Calculated properties

r2SCAN with HSE06 band edges run on Pt₃Ta₂Se₈ in Pbam, #55, Pt antisite on the Ta site finished: (2+/+) double donor level above the valence band = 0.22 eV, (2+/+) double donor level below the conduction band = 0.95 eV, (+/0) donor level above the valence band = 0.51 eV, (+/0) donor level below the conduction band = 0.65 eV, (0/−) acceptor level above the valence band = 0.86 eV, (0/−) acceptor level below the conduction band = 0.31 eV
r²SCAN run on h-BN in P6₃/mmc, #194, B–Be defect pair (B(N)–Be(B)) (remark: B_N–Be_B(+1) may not be converged) finished: metastable (2+/+) double donor level above the valence band = 0.51 eV
HSE run on zinc-blende GaAs in F-43m, Ga on As's site next to a vacancy of As (remark: Ga_As–v_As can rearrange into a lower defect; v_As can rearrange into a lower defect) finished: association energy (> 0 is attractive) for p-type limit, EF = Ev = 0.43 eV, association energy (> 0 is attractive) for EF = Ev + Eg/2 = 0.86 eV, association energy (> 0 is attractive) for neutral defects = 1.24 eV
r²SCAN run on InPd₄Mg₃ in I4/mmm, #139, (101) face, Pd termination above Mg, Pd and In finished: WF = 4.28 eV
r2SCAN+rVV10 run on C20H26CoF8N4O10 in P-1, (100) surface, ending in H over H (out of OH), C, CH, half a plane of H, N, C (out of CH2), N (out of CN), H, half a plane of C4H4, C (out of CN), 2 H (out of CH2), half a plane of H, H, 2 H, O (out of OH), 2 O and F, from the bulk band edges finished: electron affinity = 1.59 eV
r2SCAN+rVV10 run on příbramite (CuSbSe₂), (100) face, 2 Se termination above Sb finished: E_CBM − ESS (lowest unoccupied surface state) = 0.51 eV, isotropic surface stress f (tensile positive) = 1.2 N/m
r2SCAN+rVV10 with HSE06 band edges run on Tl₃BSe₃ in P2₁/m, #11, Se antisite on the B site finished: (+/−) transition level above the valence band = 0.42 eV, (+/−) transition level below the conduction band = 0.81 eV
r²SCAN run on HfAs₂ in Pnma, #62, (100) face, As termination above As and Hf finished: isotropic surface stress f (tensile positive) = 2.3 N/m